Formula & Case & Theory & Remark & ΔBE(Hf 4f7/2) vs. the substrate peak [eV] \\
\hline
chlorinated monoclinic HfO2(-111), with 2.3 terminal Cl and 6.9 bridging Cl per nm² & surface Hf atom (bonded to 6 O and Cl; 2.9 Å below the surface's top heavy atom; one of 3 alike) & PBEsol ΔSCF on r2SCAN+rVV10 geometries & its lab check passed, but had no case like this; less sure for a transition metal in a compound & 0.20 \\